DFT results

According to optB88-vdW, Sc substituting for Mo in WMoS2Te2 (space group P21/m) (1 in 4) (remark: doubtful: it includes the strain energy of another functional's geometry) has a ΔE_sub of -1.74 eV.
According to PBEsol, a (11-20)-oriented NaLi4NBr2 surface (space group R-3m, rhombohedral) (thickness t = 9.5 Å) has an EA of 2.23 eV.
According to GAM, a (001) slab of PdIn (thickness of about 10 Å, with substitution of the outermost In by Sn) has a work function of 4.11 eV.
At the LDA level, substitutional Bi on the Se site (Bi_Se) in BeZnSeTe (space group R3m, rhombohedral) (site fraction 1/7) (remark: doubtful: the moment doesn't fit the electron count, so bands are partly filled on this k-mesh) shows a total spin magnetic moment of the cell of 0.814 μB and a maximum spin magnetic moment on a single atom of 0.137 μB.
At the PBEsol+D3 level, the (010) surface of LiSrAs (space group Pnma) (4.5 Å film) shows an E_vac − E_VBM of 2.65 eV.
At the HSE06 level, a (100) film of TaV5C4 (about 12 Å thick (on the ordered crystal's own axes), with W for the outermost V) shows a work function of 4.34 eV.
At the PBEsol+SOC level, the (100) surface of CoPdSi (space group P4/nmm) (3.5 Å film) shows a work function of 4.80 eV.
At the r2SCAN+rVV10 level, a neutral As-on-Al antisite (site 1 of 2) in In3Ga2Al2As7 (space group P1) (28-atom cell, from the pure elements) shows a ΔE_f of 2.65 eV.
According to HSE06, Ni substituting for Al in BaSrPdAl (space group R3m) (1 in 7) has a ΔE_sub of 0.77 eV.
At the HISS level, a (110)-oriented KLiZnO2 surface (space group C2/m, monoclinic) (thickness t = 9.4 Å) shows a computed electronic band gap of 3.72 eV.
At the HSE06 level, Hf2Sb (space group I4/mmm) shows a density of states N(E) averaged over approximately E_F ± 0.4 eV of 0.560 states/eV per atom.
At the r2SCAN+SOC level, a (010)-oriented ordered HfZr0.5Ti0.5N surface (space group Amm2, orthorhombic) (thickness t = 11.2 Å) shows a work function of 3.64 eV.
According to r2SCAN+D3(BJ)-ATM, a 2D form of LiInI4O12 (space group P-1, triclinic) (number of layers: 1) has an EA of 3.48 eV.
At the HSE06 level, Fe2Co3PtNi2 (space group Cmmm) (remark: doubtful: the cell isn't fully relaxed) shows a magnetic moment of 1.78 μB/atom.
According to HSE06, a (001)-oriented YScPd surface (space group Pnma, orthorhombic) (thickness t = 4.2 Å) (remark: doubtful: it includes the strain energy of another functional's geometry) has a specific surface energy of 1.02 J/m^2.
According to MS-PBEl, W substituting for Ti (14-fold site) in Ti3MnRh2 (space group P4/mmm) (1 in 12) (remark: doubtful: it includes the strain energy of another functional's geometry) has a ΔE_sub of 1.61 eV.
According to HSE06, a (100) slab of CuAsSe2 (roughly 8 angstroms thick, using the ordered phase's crystallographic axes, outermost arsenic atoms replaced by phosphorus) has an EA of 4.67 eV.
At the DD-PBE0 level, SrBi2O6 (space group P-31m, trigonal) shows a computed widest band gap in the vicinity of the Fermi level of 3.655 eV and a computed energy separation between the highest filled and lowest empty states of 3.655 eV. Experiment gives SrBi2O6 (P-31m) an optical gap of 2.0 eV (diffuse reflectance).
According to PBEsol, the (010) surface of Sc2GaAlN4 (space group C2/m) (7.7 Å film) has an EA of 2.98 eV.
At the MS-PBEl level, Pb2CdSeTe2 (space group Imm2, orthorhombic) shows a computed electronic band gap of 0.00 eV.
At the HSE06 level, a (100) film of PdAu4In (about 9 Å thick (on the ordered crystal's own axes), with Cu for the outermost Au) shows a work function of 4.45 eV.
At the HISS level, a (010)-oriented CaAu2Zn5 surface (space group Immm, orthorhombic) (thickness t = 11.1 Å) shows a work function of 3.88 eV.
At the r2SCAN level, substitutional Ir on the W site (Ir_W) in WB (space group C2/c, monoclinic) (site fraction 1/14) shows a unit-cell edge length a of 3.162 angstrom, a unit-cell edge length b of 8.473 angstrom, a lattice parameter c of 3.090 angstrom, a mean distance between the dopant and its 7 nearest neighbours of 2.349 angstrom and a change in average atomic volume of 0.041 %.
At the r2SCAN+rVV10 level, substitutional Ga on the Co site (Ga_Co) in Co2HfSi2 (space group I4/mmm, tetragonal) (site fraction 1/10) shows a density of states N(E) averaged over approximately E_F ± 0.4 eV of 0.493 states/eV per atom.